orthorhombic Ti<sub>2</sub>VRh<sub>3</sub>As<sub>3</sub> in Imm2, No. 44 by r2SCAN meta-GGA => centroid of the occupied rhodium d states -3.76 eV